We ran PET-MAD-S 1.6 (machine-learned potential) on monoclinic C1 Ge2 Si6 Sn1 in Cm and found that its mean atomic volume is 19.7 Å³/atom. When orthorhombic intermetallic BaMgAl2Ga in F222 is calculated with PBEsol (remark: doubtful: it relaxed to a cell whose proportions differ from the given one's by over 8%), the mean atomic volume is 24.0 Å³/atom. We ran r2SCAN on triclinic Ga1 In3 S2 Se4 in P1 and found that its average electron effective mass is 0.18 m_0. We ran HSE06 on Ba4BiAs3O10 in P1 (on the lattice of Ba4BiSb3O10) and found that its calculated lowest direct band-gap energy E_dir is 3.556 eV. We ran HSE06 on triclinic Al1 P1 S3 Se1 in P1 (+1.6% biaxial strain in the (001) plane, other dimensions held) and found that its calculated E_g is 3.13 eV. When rhombohedral Hg7 Se5 Te2 in R-3m is calculated with HSE06, the calculated E_g is 0.00 eV. When rhombohedral intermetallic BaSrZnAl in R3m is calculated with r2SCAN, the mean atomic volume is 38.5 Å³/atom. We ran BLYP+D3 on rock-salt CaO (+1% biaxial strain in the (110) plane) and found that its lowest zone-center optical phonon frequency (negative if imaginary) is 266.4 cm^-1. When trigonal Ge4 Si1 Sn7 in P3m1 is calculated with r2SCAN+SOC, the ΔE_f is 0.10 eV per atom. We ran PBEsol on rhombohedral As1 Ba1 I1 Sr1 in R3m (+0.8% biaxial strain in the (11-20) plane) and found that its lowest zone-center optical phonon frequency (negative if imaginary) is 53.28 cm^-1. We ran HSE06 on AgCuAl2 in I-4m2 and found that its average DOS within approximately ±0.2 eV of the Fermi level is 0.295 states/eV per atom and its mean magnitude of the group velocity on the Fermi surface is 10.87 10⁵ m/s. When trigonal magnesium tin nitride MgSnN2 in P3m1 is calculated with TASK, the average electron effective mass is 0.13 m_0. When tetragonal intermetallic HfPt2Ag in P4/mmm is calculated with PET-OMat-S (machine-learned potential), the mean atomic volume is 17.3 Å³/atom. When trigonal barium magnesium phosphide BaMg5P4 in P-3m1 (+1.5% uniaxial strain along [1-100]) is calculated with PBEsol, the strain energy per atom is 1.060 meV atom⁻¹ and the σ (uniaxial, tension positive) is 1.033 GPa. We ran rVV10 on monoclinic intermetallic Ag2Al5 in C2/m and found that its calculated E_g is 0.00 eV. We ran AM05 on tetragonal Al1 Ga1 P1 Sb1 in P-4m2 (at 6 GPa) and found that its calculated E_g is 0.39 eV.